DD-r2SCANH with spin-orbit coupling run on triclinic RbP3O8 (space group P1) finished: excess of the least direct gap over the band gap by DD-r2SCANH = 0.02 eV
DD-r2SCANH run on trigonal AlBe2Si2O7F (space group P312) finished: excess of the least direct gap over the band gap by DD-r2SCANH = 0.06 eV